Calculated properties

Task: estimate the LC-ωPBE-D3(BJ)/SMD//B3LYP-D4 result for the aqueous oxidation of the Si-H bond of SiH(CH3)2-H (a cluster model of hydrogen-rich SiC or SiCO) by HO2⁻ (3 further explicit waters, etchant at 1 mol/L, one-step oxidation) (remark: this method missed its lab check; the change with temperature is unreliable).
Answer: lg(k/s⁻¹) per bond from Eyring theory at 80 °C and c(etchant) = 1 mol/L -5.1

Q: What does transition-state theory on r²SCAN+rVV10 with PBEsol's prefactor give for the Pt monomer at an A step (square microfacet) on Pd(111) (remark: this method missed its lab check on barriers; the adatom is metastable, as it's lower once it enters or rearranges the surface; the slab's magnetism may be an artefact)?
A: The k_hop,down per path (T = 25 °C) is 0.70 s⁻¹, the k_hop,down per path (T = 100 °C) is 220 s⁻¹, the k_hop,down per path (T = 250 °C) is 150000 s⁻¹ and the k_hop,down per path (T = 400 °C) is 5.6e+06 s⁻¹.